Computed values

## Cr4N (Cmmm), at 2.5 GPa
r²SCAN results
longest center-to-vertex distance in the N coordination polyhedron: 1.926 Å
volume change: -0.842 %

## Be2Al2Si2P5N (P1), -1.2% [100] uniaxial strain
r²SCAN results
longest center-to-vertex distance in the N coordination polyhedron: 2.011 Å
average transverse strain: 0.238 %

## Li5NBr2 (Immm), pressure: 12 GPa
r²SCAN results
longest center-to-vertex distance in the N coordination polyhedron: 1.851 Å
volume change: -22.80 %

## ScGaAlN3 (Imm2), +0.75% [010] uniaxial strain
GGA-PBEsol results
longest center-to-vertex distance in the N coordination polyhedron: 2.190 Å
average transverse strain: -0.198 %

## BN (Fmm2), pressure: 1.5 GPa
r2SCAN+rVV10 results
longest center-to-vertex distance in the N coordination polyhedron: 1.443 Å
volume change: -3.310 %

## RuNO2F6 (Cmmm), pressure: 1.5 GPa
r2SCAN+D3(BJ) results
longest center-to-vertex distance in the N coordination polyhedron: 1.114 Å
volume change: -6.225 %

## ordered Sc0.25Al0.75N (Amm2)
r²SCAN results
longest center-to-vertex distance in the N coordination polyhedron: 2.062 Å

## CN (Pnnm), biaxial ε∥ = -0.5%, (010) plane
r²SCAN results
longest center-to-vertex distance in the N coordination polyhedron: 1.480 Å
εzz (z normal to the (010) plane): 0.278 %

## ordered In1.5Ga0.5NAs (Cm), biaxial ε∥ = +1%, (010) plane
r²SCAN results
longest center-to-vertex distance in the N coordination polyhedron: 2.264 Å
εzz (z normal to the (010) plane): -0.697 %

## ordered Sc0.75In0.25N (Cmmm), biaxial ε∥ = +3%, (001) plane
r²SCAN results
longest center-to-vertex distance in the N coordination polyhedron: 2.414 Å
εzz (z normal to the (001) plane): -1.291 %

## gamma-P3N5 (Imm2), -2% [100] uniaxial strain
r²SCAN results
longest center-to-vertex distance in the N coordination polyhedron: 1.723 Å
average transverse strain: 0.164 %

## Sc2AlN3 (Immm), pressure: 10 GPa
GGA-PBEsol results
longest center-to-vertex distance in the N coordination polyhedron: 2.204 Å
volume change: -4.056 %

## Zn2PN3 (Cmc21), biaxial ε∥ = +1%, (010) plane
r²SCAN results
longest center-to-vertex distance in the N coordination polyhedron: 1.735 Å
εzz (z normal to the (010) plane): -0.725 %

## CBrN (Pmmn), pressure: 4 GPa
HSE06+D3 results
longest center-to-vertex distance in the N coordination polyhedron: 1.155 Å
volume change: -25.00 %

## ordered Sc0.25In0.25Al0.5N (C2/m), pressure: 2 GPa
r²SCAN results
longest center-to-vertex distance in the N coordination polyhedron: 2.264 Å
volume change: -0.847 %

## arsenopyrite-type IrN2, biaxial ε∥ = -1.2%, (010) plane
HSE results
longest center-to-vertex distance in the N coordination polyhedron: 1.409 Å
εzz (z normal to the (010) plane): 0.344 %

## GaAl2N3 (Imm2), +2% biaxial strain in the (001) plane
r²SCAN results
longest center-to-vertex distance in the N coordination polyhedron: 1.974 Å
εzz (z normal to the (001) plane): -2.211 %

## Al2NP (Pmc21), -4.5% [010] uniaxial strain
r²SCAN results
longest center-to-vertex distance in the N coordination polyhedron: 1.972 Å
average transverse strain: 1.220 %

## Ge2N2O (Cmc21), -1% [010] uniaxial strain
r²SCAN results
longest center-to-vertex distance in the N coordination polyhedron: 1.830 Å
average transverse strain: 0.120 %

## MgCN2 (Pnma)
r²SCAN results
longest center-to-vertex distance in the N coordination polyhedron: 1.230 Å

## InGa3As3N (Pm), +1.2% [001] uniaxial strain
r²SCAN results
longest center-to-vertex distance in the N coordination polyhedron: 1.975 Å
average transverse strain: -0.280 %

## Ga2Al3N5 (Imm2), at 20 GPa
r²SCAN results
longest center-to-vertex distance in the N coordination polyhedron: 1.909 Å
volume change: -7.894 %